DFT results

* orthorhombic CsNi2B2 (space group #63), element: B, hole: whole: r²SCAN, with a whole hole first-inflection energy of the boron K absorption edge with a full 1s core hole 187.5 eV, photon energy of the first B K-edge NEXAFS peak (FCH) 189.3 eV, absorption cross-section at the first B K-edge peak with a full core hole 2.868 Mb, energy of the strongest B K-edge peak (full core hole) 189.3 eV